| formula | symmetry | system | functional | remark | result |
|---|---|---|---|---|---|
| MeCHO adsorbed on bare α-MoO3(010) | - | non-dissociative adsorption, θ = 0.77 nm⁻² | HSE06-D3//r2SCAN+rVV10 | at best metastable, as a reacted form is lower in r2SCAN+rVV10 | adsorption energy (negative if bound) -0.36 eV |
| doubly H-occupied O vacancy in amorphous indium gallium oxide (In/Ga = 1/2) | - | E_F − E_CBM = 0, vs. ½O2 and ½H2 | HSE06 (relaxed in HSE06) | a learned potential made the glass; not checked against measurements | standard deviation over sites of the formation energy (charge +2) 0.32 eV; standard deviation over sites of the formation energy (charge 0) 0.40 eV |
| clean α-Al2O3(0001) surface | - | ordered monolayer of the amine C8H19N (R-NH2 → RNH2*, R = octyl), 5.11 molecules/nm², 1 per cell | rev-vdW-DF2 | this kind of calculation missed its lab check; such tilts were far too large | tilt of the tails from the surface normal 31 degrees |
| α-cristobalite SiO2(101) with 4.9 Q³ silanols/nm² | - | O atom (in C2H6GaO3; bonded to O and C) of the adsorbed product of the step O-GaMe2* + O3 → O-GaMe(CH2-OOOH)* (earlier: GaMe3 binds at O-H and loses Me as CH4), coverage = 0.61/nm2 | PBEsol ΔSCF on r2SCAN+rVV10 geometries | not checked against measurements; the product may have lower forms | core-level O 1s binding-energy shift (relative to O bonded to O in gaseous O3) -2.55 eV |
| gaseous Al(iBu)Cl2⁻ | - | doublet, anion of: dichloro(isobutyl)aluminium | ωB97X-D3(BJ) | - | Hirshfeld charge on the Al atom 0.10 e; Hirshfeld charge on the isobutyl ligand -0.38 e; Hirshfeld charge on each Cl atom -0.36 e; Hirshfeld spin population on the Al atom 0.76; Hirshfeld spin population on the isobutyl ligand 0.11; Hirshfeld spin population on each Cl atom 0.07 |
| H-covered (000-1) face of 4H-SiC | - | reaction H* + H* → H2(g) (recombinative desorption) at two neighbouring top atoms (C-H and C-H), 0.98 nm² supercell | RPBE//r2SCAN+rVV10 | r2SCAN+rVV10 missed its lab check on barriers; a spin crossing wasn't calculated | activation barrier 4.35 eV |
| amorphous indium-gallium oxide (3:1 In:Ga) | - | O atom (of a hydroxyl; neighbours In at 2.21 Å (which has 6 O), In at 2.25 Å (6 O), In at 2.41 Å (7 O); H at 0.973 Å; 0.97 Å from the defect) at interstitial H (charge +1; as a hydroxyl; nearest metals In at 2.7 Å, In at 2.8 Å, In at 2.8 Å, Ga at 3.0 Å and In at 3.2 Å), smeared by 1 eV, energy axis anchored to the peak position measured for ZnO | r2SCAN with half a core hole | such values missed their lab check; a learned potential made the glass; includes a lasting rearrangement of the glass | onset of the O K-edge absorption (where the cross-section reaches 0.25 Mb) 533.56 eV; centroid of the O K-edge absorption (over 528 to 548 eV) 539.64 eV; peak energy of the O K-edge absorption (1st of 3 peaks) 535.6 eV; peak energy of the O K-edge absorption (2nd of 3 peaks) 538.1 eV; peak energy of the O K-edge absorption (3rd of 3 peaks) 539.8 eV |
| SiO2/Si0.75Ge0.25(001) strained to Si | - | interstitial H (charge -1; 3.3 Å into the amorphous SiO2 from the interface; nearest its centre are H at 0.0 Å, H at 0.7 Å and O at 2.5 Å) in a stack | PBEsol on HSE06 geometries | atoms' shifts narrowly missed their lab check; one small model of the interface; the alloy is an ordered stand-in; a bond of the stack has broken | initial-state O 1s binding-energy shift caused by the defect (one atom 2.5 Å from the defect's centre) -0.19 eV; initial-state O 1s binding-energy shift caused by the defect (one atom 2.6 Å from the defect's centre, the lower in value of 2 sorts there) -0.20 eV; initial-state O 1s binding-energy shift caused by the defect (mean over 2 atoms 2.6 Å from the defect's centre, the higher in value of 2 sorts there) -0.08 eV; initial-state O 1s binding-energy shift caused by the defect (one atom 2.8 Å from the defect's centre, the lower in value of 2 sorts there) -0.40 eV; initial-state O 1s binding-energy shift caused by the defect (one atom 2.8 Å from the defect's centre, the higher in value of 2 sorts there) -0.21 eV; initial-state Si 2p binding-energy shift caused by the defect (one atom 2.9 Å from the defect's centre) -0.12 eV |
| amorphous InGaZnO_x (In/Ga/Zn molar ratio 1/2/1) | - | Ga atom (bonded to 4 O at 1.79 to 1.90 Å), undefected host, quenched structure no. 3 | LAK on r2SCAN geometries | such values missed their lab check; a learned potential made the glass; the sign means little, as η is near 1 | quadrupole coupling C_Q of ⁷¹Ga -29.9 MHz |
| Si | - | Sb-N pair (Sb_Si–N_i), charge 0, Cs symmetry, local vibrational mode: the 2nd highest of 3 | r²SCAN | - | share of the mode's kinetic energy (on the defect's N) 0.60; share of the mode's kinetic energy (on a Si 1.74 Å from the defect's N) 0.26; share of the mode's kinetic energy (on a Si 1.71 Å from the defect's N) 0.10; share of the mode's kinetic energy (on a Si 1.79 Å from the defect's N) 0.02; angle of the motion from a ⟨111⟩ direction (for the defect's N) 22 degrees |
| free-standing (111) slab of polar orthorhombic (Pca21) ZrO2 with 4 cation layers | - | c-axis polarization, per 46 Å² cell: 1 extra F⁻ on the positive side, 1 F in place of O on the negative side | r2SCAN+rVV10 | not checked against measurements | mean bond length of O bound to 4 cations (at the polarization's negative face) 2.19 Å; mean Bader charge of O bound to 4 cations (at the polarization's negative face) -1.34 e |
| magnesium oxide MgO | - | Hf-for-Mg substitution (HfMg), most favourable atomic arrangement for each defect charge | HSE | the supercell may bias an open shell's anisotropy; not checked against measurements | lowest principal value of the elastic dipole (positive if it expands the crystal) (charge 0) 7.3 eV; middle principal value of the elastic dipole (positive if it expands the crystal) (charge 0) 9.2 eV; highest principal value of the elastic dipole (positive if it expands the crystal) (charge 0) 13.7 eV |
| amorphous InGaZnO4 | - | In atom (bonded to 5 O at 2.08 to 2.27 Å), undefected host, quenched structure no. 3 | r2SCAN with semicore states | such values missed their lab check, which had only other elements; a learned potential made the glass | quadrupole coupling C_Q of ¹¹⁵In -183 MHz |
| clean W(110) | - | surface W atom (bonded to 10 W, and to C and W of the adsorbate; 0.2 Å above the adsorbate-free surface's top heavy atom; one of 3 alike) beside reacted W(CO)6 (split into C5O5W (on W) and CO (on W)), coverage = 0.88/nm2 | r2SCAN+rVV10 | other products may be lower | shortest bond length W-W 2.71 Å; longest bond length W-W 3.22 Å; bond length W-C (to the adsorbate) 1.95 Å; bond length W-W (to the adsorbate) 3.34 Å |
| regular Si-N bond near the interface of Si3N4 on the polar faces of GaN | - | 1.1 Å into the amorphous Si3N4 from interface 2, the N face, (000-1), of GaN against Si3N4, total charge 0, reaction: Si-N + H2O → Si-OH + H-N | RPBE | one path at one site in one model; the bonds that change differ from those named; an end point may not be fully relaxed; may include a change elsewhere in the stack; the path dips below its end; not checked against measurements | reaction energy (final less initial state) 0.37 eV |
| substitutional Cu on the Ni site at the Σ3 (112)[1-10] symmetric tilt grain boundary of CsCl-type NiAl | - | one impurity atom per 0.80 nm² | GGA-PBEsol | not checked against measurements | Rice-Wang change in the work of separation per solute atom (negative if embrittling) (solute at its most stable site on either fracture surface) -0.32 eV |
| gaseous TiCl2(NH3) | - | name: amminedichlorotitanium | ωB97M-V//ωB97X-D3(BJ) | not checked against measurements; a ground state's spin is unsure; spin-contaminated | adiabatic electron affinity 0.44 eV; anion vertical detachment energy 0.48 eV |
| Ir-rich 1/2[1 -1 1](1 1 1) APB in CsCl-type IrAl | - | - | r²SCAN | not checked against measurements | antiphase boundary energy (at the chemical potential of elemental Al) 3.223 J/m² |
| reaction Ru(acac)3(g) + 57/2 O3(g) → Ru(s) + 9 CO2(g) + 6 CO(g) + 57/2 O2(g) + 21/2 H2O(g) | - | acac: acetylacetonate | r2SCAN+rVV10//rev-vdW-DF2 | this method missed its lab check, putting depositions too far uphill | electronic reaction energy -101.81 eV; reaction free energy with each gas at 1 bar (200 °C) -119.26 eV; reaction free energy with each gas at 1 bar (300 °C) -122.88 eV; reaction free energy with each gas at 1 bar (400 °C) -126.42 eV |
| dissociation of gaseous B(NH3) into B and NH3 | - | - | PBE0-D3(BJ)//ωB97X-D3(BJ) | not checked against measurements; the neutral has a lower form | bond dissociation energy at 0 K 0.74 eV |
| bixbyite In2O3 | Ia-3 | La migration by the vacancy mechanism, path: the lowest for long-range travel, on In's site, paired with a vacancy of In, charge -3 | GGA-PBEsol | not checked against measurements | migration barrier 2.27 eV |
| C at the coincidence interface of Rh(111) with Ti-terminated TiN(111) | - | one solute atom per 1.00 nm², matched at 16:13 surface cells, rotated by 13.9°, TiN strained by -0.4% and -0.4% | RPBE | not checked against measurements; an idealized interface, with no sites tried inside the TiN | segregation energy from an interstitial site in bulk Rh (negative if bound) (most stable site) -0.70 eV |
| gas-phase reaction BHI2 → BHI + I | - | - | a collision-limit estimate on PBE0-D3(BJ) with Lindemann falloff | not checked against measurements | log10 of an upper bound on the rate constant in s⁻¹ (300 °C, in 100 Pa of N2) -18.6 |
| monoclinic Ga2O3 | - | W-for-Ga substitution (WGa), gallium site having 6 oxygen neighbours, mean distance 2.00 Å, excess of spin-up over spin-down worth 2 μB at charge +1 and 3 μB at charge 0 | HISS | - | mass-weighted displacement ΔQ between the charge states (+1/0) 1.50 amu^½ Å; largest displacement of an atom between the charge states (+1/0) 0.11 Å |